At the r²SCAN level, Cr4AlB5 (Cmcm) shows a largest atomic moment of 1.66 μB and a lead of parallel spins over the best other order of -22 meV per magnetic atom.
At the r2SCAN+rVV10 level, NbPdBe7 (R-3m) (remark: the magnetic order is undecided) shows a largest atomic moment of 0.12 μB, a magnetisation of 0.03 T, a size of the spin polarisation at Fermi level of 7 % and a lead of parallel spins over the best other order of 1 meV per magnetic atom.
According to r²SCAN, NiPt7 (P-43m) (remark: the magnetic order is undecided) has a largest atomic moment of 1.19 μB, a magnetisation of 0.22 T and a size of the spin polarisation at Fermi level of 18 %.
According to r²SCAN, LiTiZn2 (Fm-3m) (remark: the magnetic order is undecided) has a largest atomic moment of 0.39 μB, a magnetisation of 0.00 T, a size of the spin polarisation at Fermi level of 0.00 % and a lead of parallel spins over the best other order of -2 meV per magnetic atom.
According to r²SCAN, ReSi15N32 (R-3) has a largest atomic moment of 1.42 μB, a magnetisation of 0.00 T and a lead of parallel spins over the best other order of -3 meV per magnetic atom.
According to r²SCAN, TaWCoSn (I4/mmm) has a largest atomic moment of 1.11 μB, a magnetisation of 0.00 T, a size of the spin polarisation at Fermi level of 0.00 % and a lead of parallel spins over the best other order of -45 meV per magnetic atom.
According to HSE, MnSiO3 (C2/c) has a largest atomic moment of 4.24 μB, a magnetisation of 0.00 T and a lead of parallel spins over the best other order of -23 meV per magnetic atom.
At the HSE level, PdTi16V7O40 (P-1) (remark: the magnetic order is undecided) shows a largest atomic moment of 2.10 μB, a magnetisation of 0.12 T and a lead of parallel spins over the best other order of -9 meV per magnetic atom.
At the HSE level, Ti7Ge16WO48 (P1) (remark: the magnetic order is undecided) shows a largest atomic moment of 0.81 μB and a magnetisation of 0.02 T.
At the r²SCAN level, NaAg7MnGa7O8S8 (P1) (remark: the magnetic order is undecided) shows a largest atomic moment of 3.39 μB, a magnetisation of 0.08 T and a lead of parallel spins over the best other order of 0.0 meV per magnetic atom.
According to r²SCAN, Ca2LaCu4O8 (P2/c) has a largest atomic moment of 0.55 μB, a magnetisation of 0.00 T, a size of the spin polarisation at Fermi level of 0.00 % and a lead of parallel spins over the best other order of -5 meV per magnetic atom.
At the r²SCAN level, La5Ni2Si3 (Pm) (remark: the magnetic order is undecided) shows a largest atomic moment of 0.08 μB, a magnetisation of 0.01 T and a size of the spin polarisation at Fermi level of 9 %.
At the r²SCAN level, Ti4Co4SnSb3 (P-43m) (remark: the magnetic order is undecided) shows a largest atomic moment of 0.16 μB, a magnetisation of 0.03 T, a size of the spin polarisation at Fermi level of 20 % and a lead of parallel spins over the best other order of 0.5 meV per magnetic atom.
At the r²SCAN level, Fe4BAs2 (I4/mcm) shows a largest atomic moment of 2.44 μB, a magnetisation of 1.28 T, a size of the spin polarisation at Fermi level of 49 % and a lead of parallel spins over the best other order of 11 meV per magnetic atom.
At the r2SCAN+U level, CaMnCrO4 (Pc) shows a largest atomic moment of 3.35 μB, a magnetisation of 0.00 T and a lead of parallel spins over the best other order of -20 meV per magnetic atom.
At the r²SCAN level, Y2Fe9Al8 (R-3m) shows a largest atomic moment of 2.39 μB, a magnetisation of 0.75 T, a size of the spin polarisation at Fermi level of 1 % and a lead of parallel spins over the best other order of 12 meV per magnetic atom.